Cu native-oxide surrogate, Cu2O(100) with 5.6 bridging OH per square nanometer, reaction O-H* + Ti(NMe2)4 → O-Ti(NMe2)3* + HNMe2 (Ti(NMe2)4 = tetrakis(dimethylamido)titanium), 1.43 nm² cell, gas at 10 Pa by transition-state theory on optB88-vdW//r2SCAN+rVV10 (remark: r2SCAN+rVV10 missed its lab check on sticking probabilities) -> Arrhenius parameter E_a for the rate constant from the adsorbed state at 250 °C 0.18 eV, log10 k_fwd (k_fwd in s⁻¹, adsorbed reactant) at 250 °C 8.9, lg(k_rev/s⁻¹), T = 250 °C 7.6, base-10 logarithm of the reactive sticking coefficient, 250 °C -0.1
amorphous HfO2 with 6.7 OH per nm², reaction O-H* + HfI4 → O-HfI3* + HI at a full inhibitor layer of acetylacetone (enol) (bound by Hacac + OH* → C5H7O2* + H2O; 3.3 per nm²), 1.19 nm² cell, gas at 10 Pa by transition-state theory on HSE06-D3(BJ)//r2SCAN+rVV10 (remark: not checked against measurements; a surface atom is drawn up, over an unknown barrier; an unconfirmed saddle; one patch of a glass that a learned potential made; with estimated vibrations) -> Arrhenius parameter E_a for the rate constant from the adsorbed state at 250 °C 0.97 eV, log10 k_fwd (k_fwd in s⁻¹, adsorbed reactant) at 250 °C 3.1, lg(k_rev/s⁻¹), T = 250 °C 6.5, base-10 logarithm of the reactive sticking coefficient, 250 °C -7.9